{"formula": "Ru substitutional at the S site of freestanding single-layer 2H-WS2", "xc": "hybrid DFT (HSE06)", "remark": "a hybrid suits the metal reservoir poorly; a lower bound, as the guest's own compounds aren't counted; not checked against measurements", "formation energy of the neutral defect (W-rich, Ru from hcp Ru) [eV]": 2.96, "formation energy of the neutral defect (S-rich, Ru from hcp Ru) [eV]": 4.33}